- sodium tantalum bismuth oxide Na2TaBiO6 in R3, rhombohedral: rev-vdW-DF2 calculated band gap 1.16 eV